Compound	Space group	Case	Functional	Result	lab value
tetragonal hafnium zirconium titanium oxide (HfZr2TiO8)	I-4, no. 82	-	PBEsol	lattice parameter a 5.013 angstrom; unit-cell parameter c 10.38 angstrom; density 6.837 g/cm^3; average nearest-neighbor distance 1.974 angstrom; mean interatomic distance between zirconium and its 4 nearest neighbouring atoms 2.119 angstrom	-
TiTa3C3	R3m	Sc substituting for Ta (site 1 of 3), 1 in 12	LDA	lattice parameter a 3.087 angstrom; unit-cell parameter c 29.69 angstrom; doped-site bond distance d_avg, averaged over the 6 nearest neighbours 2.255 angstrom; relative change in volume per atom 0.602 %	-
InGaPSb	P3m1	Te substituting for P, under +2% of biaxial strain in the (0001) plane (on the ordered crystal's own axes), 1 in 9	PBE	lattice parameter a 4.359 angstrom; unit-cell parameter c 7.133 angstrom; doped-site bond distance d_avg, averaged over the 4 nearest neighbours 2.928 angstrom; relative change in volume per atom 0.399 %	-
A15 Nb3Pb	Pm-3n	-	r2SCAN	lattice parameter a 5.351 angstrom; density 10.53 g/cm^3; average nearest-neighbor distance 2.754 angstrom; mean interatomic distance between lead and its 12 nearest neighbouring atoms 2.991 angstrom	a = 5.27 Å (Cr3Si type)
hexagonal SbVS4	P-6m2, no. 187	-	PBE+D3(BJ)	lattice parameter a 3.345 angstrom; unit-cell parameter c 11.89 angstrom	-
cubic lanthanum boride (LaB12)	Fm-3m, no. 225	N_B, x_N = 2.08%	r2SCAN	lattice parameter a 7.604 angstrom; doped-site bond distance d_avg, averaged over the 5 nearest neighbours 1.759 angstrom; relative change in volume per atom -0.908 %	-
monoclinic Ge5Si3	Cm, no. 8	-	r2SCAN	lattice parameter a 14.65 angstrom; cell length b 3.928 angstrom; unit-cell parameter c 6.798 angstrom	-
tetragonal SnTiSrBaO6	I-4, no. 82	Sb_Ti, site fraction 1/4	PBEsol	lattice parameter a 5.699 angstrom; unit-cell parameter c 8.145 angstrom; doped-site bond distance d_avg, averaged over the 6 nearest neighbours 2.049 angstrom; relative change in volume per atom 2.358 %	-
triclinic Be4Ca2As3P	P1, no. 1	-	r2SCAN	lattice parameter a 3.840 angstrom; cell length b 6.653 angstrom; unit-cell parameter c 7.758 angstrom	-
hollandite Ir4KO8	I4/m, no. 87	F_O (site 2 of 2), x_F = 12.5%	PBE	lattice parameter a 10.11 angstrom; unit-cell parameter c 3.197 angstrom; doped-site bond distance d_avg, averaged over the 3 nearest neighbours 2.293 angstrom; relative change in volume per atom -0.007 %	-
rhombohedral scandium indium nitride (Sc3In2N5)	R-3m, no. 166	C_N (site 1 of 3), x_C = 6.67%	PBEsol	lattice parameter a 3.244 angstrom; unit-cell parameter c 38.95 angstrom; doped-site bond distance d_avg, averaged over the 6 nearest neighbours 2.274 angstrom; relative change in volume per atom 0.749 %	-
monoclinic magnesium zinc oxide (Mg3ZnO4)	C2/m, no. 12	-	PBEsol	lattice parameter a 9.904 angstrom; cell length b 2.991 angstrom; unit-cell parameter c 5.174 angstrom; density 4.452 g/cm^3; average nearest-neighbor distance 2.104 angstrom; angle between the a and c axes of the conventional cell 100.1 degrees	-
rhombohedral lithium zinc silicide (Li7ZnSi4)	R3m, no. 160	small pair separation	PBEsol	lattice parameter a 8.582 angstrom; unit-cell parameter c 18.06 angstrom; minimum distance between the two zinc atoms 3.486 angstrom	-
Ta2Nb2AsP3	C2	-	LDA	lattice parameter a 4.711 angstrom; cell length b 11.32 angstrom; unit-cell parameter c 4.711 angstrom	-
trigonal magnesium cadmium zinc sulfide (Mg2CdZn3S6)	P3m1, no. 156	-	PBE	lattice parameter a 3.962 angstrom; unit-cell parameter c 19.52 angstrom	-
Mo2SSe2Te	P3m1	Br substituting for S, 1 in 4	PBE+D3(BJ)	lattice parameter a 3.303 angstrom; unit-cell parameter c 12.89 angstrom; doped-site bond distance d_avg, averaged over the 3 nearest neighbours 2.601 angstrom; relative change in volume per atom 1.132 %	-